Computed values

MoO2I2 on Mo(321) with 5.4 preadsorbed Al atoms per nm², 1.11 nm² surface supercell
functional: optB88-vdW//rev-vdW-DF2
remark: the same calculation in rev-vdW-DF2 missed its lab check on clean surfaces; it may split as it lands; the clean surface was searched harder than the layer
adsorption energy penalty vs. the clean surface (positive = weaker binding): 1.00 eV

Ir(cod)Cp adsorbed on Ir(111) precovered with 1.2 (Cp) per nm², 1.61 nm² cell, cod: 1,5-cyclooctadiene
functional: RPBE//rev-vdW-DF2
remark: the same calculation in rev-vdW-DF2 missed its lab check on clean surfaces; it binds differently on the clean surface
adsorption energy penalty vs. the clean surface (positive = weaker binding): 0.09 eV